r2SCAN run on AlMn4Nb3 in #123 finished: mean Bader charge (Nb) = 0.62 e, mean Bader charge (Mn) = -0.55 e, mean Bader charge (Al) = 0.31 e
r2SCAN run on AuCa3O in #221 finished: interband ε2 (3 eV) = 3.6, interband ε2 (5 eV) = 9.1